First-principles data

With DFT (LDA), we obtain for Y2NiAuC [P4/mmm] a mean atomic volume of 17.2 A^3/atom. Calculations on CdHg5Se2Te4 [C2] with DFT-PBEsol yield a mean atomic volume of 32.5 A^3/atom.